According to Hartree-Fock, Tl2K4Rb2SeCl7 (P1) (far configuration) has a theoretical widest band gap in the vicinity of the Fermi level of 8.951 eV and a theoretical HOMO-LUMO gap of 8.951 eV. According to r2SCAN0, NbLa3O7 (Cmcm) has a theoretical widest band gap in the vicinity of the Fermi level of 5.388 eV and a theoretical HOMO-LUMO gap of 5.388 eV. Experimentally, NbLa3O7 (phase not stated) has a band gap of 3.9 eV (powder). According to DFT-HSE06, the point defect S_Cl (site 2 of 2) in Pb2AgLiCl6 (R3) (1 out of 18) has a theoretical widest band gap in the vicinity of the Fermi level of 2.798 eV, a theoretical HOMO-LUMO gap of 1.124 eV, a net spin magnetic moment per cell of 1 μ_B and a largest local spin magnetic moment μ_spin of 0.401 μ_B. According to DFT-HSE06, Ba2YB2O6Cl (P21/m) has a theoretical widest band gap in the vicinity of the Fermi level of 5.824 eV and a theoretical HOMO-LUMO gap of 5.824 eV. According to DD-RSH-CAM, Mo2FeKO8 (P-3) has a theoretical widest band gap in the vicinity of the Fermi level of 5.878 eV, a theoretical HOMO-LUMO gap of 5.878 eV and a largest local spin magnetic moment μ_spin of 4.444 μ_B. According to DFT-r2SCAN, Te substituting for I in Cs2CaCl2I2 (I4/mmm) (1 in 10) has a theoretical widest band gap in the vicinity of the Fermi level of 3.793 eV and a theoretical HOMO-LUMO gap of 0.000 eV. According to DFT-HSE06, the point defect Sn_Cr (site 1 of 2) in HfCr2CaO6 (R3) (1 out of 8) has a theoretical widest band gap in the vicinity of the Fermi level of 3.270 eV, a theoretical HOMO-LUMO gap of 0.000 eV, a net spin magnetic moment per cell of 4 μ_B and a largest local spin magnetic moment μ_spin of 3.085 μ_B. According to DFT-HSE06, the point defect Bi_Se (next to 6 Ge) in SnGe5Se3Te3 (Cm) (1 out of 9) has a theoretical widest band gap in the vicinity of the Fermi level of 0.430 eV and a theoretical HOMO-LUMO gap of 0.000 eV. According to DFT-r2SCAN, Mg7YC8N16 (C2/m) (short dopant–dopant distance) has a theoretical widest band gap in the vicinity of the Fermi level of 3.675 eV and a theoretical HOMO-LUMO gap of 0.041 eV. According to DFT-r2SCAN, a neutral Se-on-Te antisite in Pb4SSe2Te (R3m) (32-atom cell) (remark: doubtful: the cells may differ in a second way, such as a distortion that only some of them made, so their differences needn't come from the stated change) has a theoretical widest band gap in the vicinity of the Fermi level of 0.662 eV and a theoretical HOMO-LUMO gap of 0.662 eV. At the DFT-HSE06 level, a neutral Ar interstitial in Ca2MnBr6 (P-31m) (27-atom cell) shows a theoretical widest band gap in the vicinity of the Fermi level of 4.848 eV, a theoretical HOMO-LUMO gap of 4.848 eV, a net spin magnetic moment per cell of 15 μ_B and a largest local spin magnetic moment μ_spin of 4.563 μ_B. At the OFR2 level, Na2Pd3O4 (Immm) shows a theoretical widest band gap in the vicinity of the Fermi level of 0.370 eV and a theoretical HOMO-LUMO gap of 0.370 eV.